Computed values

Formula; Case; Theory; Remark; Result
hydrogen-terminated silicon (111) surface (one H per topmost atom) after uptake of 3.5 HF per square nanometer; recoil ejection of SiF3 from the surface, kick along the outward normal to the group SiF3 as a whole, which has 1 Si-Si bond to the surface and whose Si lies 0.93 Å below the highest atom, 1.15 nm² cell at 0 K, one trajectory after a recoil of 4.498 eV; r²SCAN molecular dynamics; -; "potential energy gain after 16.3 fs 0.65 eV; potential energy gain after 35.8 fs 1.57 eV; potential energy gain after 58.3 fs 2.51 eV; potential energy gain after 91.3 fs 3.66 eV; potential energy gain after 151.3 fs 3.73 eV"
bare W(110); one impact of a neutral 25 eV Cl atom, incident along the normal, on a line that passes 0.87 Å from W at the top and 0.84 Å from W 2.1 Å below the top, slab at 0 K, depths below the host's highest atom, negative above it; r²SCAN molecular dynamics; one trajectory, not a mean; "potential energy gain after 0.7 fs -1.74 eV; potential energy gain after 5.9 fs -2.76 eV; potential energy gain after 11 fs -3.46 eV; potential energy gain after 16.2 fs 1.27 eV; potential energy gain after 20.7 fs 13.37 eV; potential energy gain after 24.4 fs 7.26 eV"